PET-OMat-S (machine-learned potential) gives CoRhAl2 (space group P4/mmm) a min. optical phonon freq. at Γ (imag. as negative) of 163.9 cm^-1.